{"formula": "pseudobrookite Fe₂TiO₅", "case": "(1 0 0) face, Fe₂TiO₅-terminated, with Fe₂TiO₅ beneath", "xc": "r²SCAN+U", "height of occupied surface states above the valence-band maximum (VBM) [eV]": 0.17, "mean in-plane tensile surface stress [N/m]": 2.3}
{"formula": "type-II clathrate Ge", "case": "(1 1 0) face, terminated by 2 Ge, with 3 Ge beneath", "xc": "DFT (r2SCAN)", "height of occupied surface states above the valence-band maximum (VBM) [eV]": 0.21, "E_CBM − ESS (lowest unoccupied surface state) [eV]": 0.19, "mean in-plane tensile surface stress [N/m]": -0.2}
{"formula": "SrB₂S₄", "sg": "P2₁/c", "case": "(1 2 0) face, terminated by 2 S, with SrS beneath", "xc": "DFT (r2SCAN)", "height of occupied surface states above the valence-band maximum (VBM) [eV]": 0.38, "mean in-plane tensile surface stress [N/m]": 0.9}
{"formula": "CaY₂O₄", "sg": "Fd3̄m", "case": "(1 1 1) face, terminated by a half-occupied layer of Y, with Ca beneath", "xc": "DFT (r2SCAN)", "height of occupied surface states above the valence-band maximum (VBM) [eV]": 0.53, "E_CBM − ESS (lowest unoccupied surface state) [eV]": 2.53, "mean in-plane tensile surface stress [N/m]": -1.3}
{"formula": "Al₈O₅(BO₄)(BO₃)₃", "sg": "C2/m", "case": "(1 0 0) face, terminated by O (out of 3 O), with O (out of AlO₅), a half-occupied layer of Al, O, AlO₄ (out of AlO₅), 2 O (out of 3 O) and B beneath", "xc": "DFT (r2SCAN)", "height of occupied surface states above the valence-band maximum (VBM) [eV]": 1.40, "mean in-plane tensile surface stress [N/m]": 0.3}
{"formula": "Bi₂In₄S₉", "sg": "P2₁/m", "case": "(1 0 0) face, BiS₃-terminated, with BiIn beneath", "xc": "r²SCAN+rVV10", "height of occupied surface states above the valence-band maximum (VBM) [eV]": 0.77, "E_CBM − ESS (lowest unoccupied surface state) [eV]": 0.76, "mean in-plane tensile surface stress [N/m]": 0.9}
{"formula": "CaScO(BO₃)", "sg": "Pnma", "case": "(2 1 0) face, terminated by 3 O, with OB beneath", "xc": "DFT (r2SCAN)", "height of occupied surface states above the valence-band maximum (VBM) [eV]": 0.13, "mean in-plane tensile surface stress [N/m]": 0.8}
{"formula": "SrTa2O6", "sg": "Pnma", "case": "(201) surface, ending in 2 O over SrO2", "xc": "DFT (r2SCAN)", "height of occupied surface states above the valence-band maximum (VBM) [eV]": 0.50, "mean in-plane tensile surface stress [N/m]": 1.2}
{"formula": "BaSnF₆", "sg": "R3̄", "case": "(145̄0) face, terminated by F (out of BaSnF₂), with a half-occupied layer of F, a half-occupied layer of F, BaSnF (out of BaSnF₂) and 2 F beneath", "xc": "DFT (r2SCAN)", "height of occupied surface states above the valence-band maximum (VBM) [eV]": 0.61, "mean in-plane tensile surface stress [N/m]": 0.6}
{"formula": "LiHF2", "sg": "R-3m", "case": "(01-12) surface, ending in F over LiH", "xc": "DFT (r2SCAN)", "height of occupied surface states above the valence-band maximum (VBM) [eV]": 0.13, "mean in-plane tensile surface stress [N/m]": 0.1}
{"formula": "Tl₃V₅O₁₄", "sg": "P31m", "case": "(101̄0) face, O-terminated, with Tl beneath", "xc": "DFT (r2SCAN)", "height of occupied surface states above the valence-band maximum (VBM) [eV]": 0.16, "mean in-plane tensile surface stress [N/m]": 1.9}
{"formula": "YInO₃", "sg": "Pnma", "case": "(1 0 0) face, terminated by 2 O, with YO beneath", "xc": "DFT (r2SCAN)", "height of occupied surface states above the valence-band maximum (VBM) [eV]": 0.17, "E_CBM − ESS (lowest unoccupied surface state) [eV]": 0.75, "mean in-plane tensile surface stress [N/m]": 1.0}